bare RuAl(110), surface Ru atom (bonded to 6 Al and 4 Ru, and to 3 C of the adsorbate; 0.4 Å above the adsorbate-free surface's top heavy atom) beside intact adsorbed (2,4-dimethylpentadienyl)(ethylcyclopentadienyl)ruthenium, coverage 1.00 per nm²
functional: r²SCAN+rVV10
remark: partly dissociated, with a bond stretched by over 18%
shortest bond length Ru-Al: 2.56 Å
longest bond length Ru-Al: 2.89 Å
shortest bond length Ru-Ru: 2.91 Å
longest bond length Ru-Ru: 3.24 Å
shortest bond length Ru-C (to the adsorbate): 2.14 Å
longest bond length Ru-C (to the adsorbate): 2.30 Å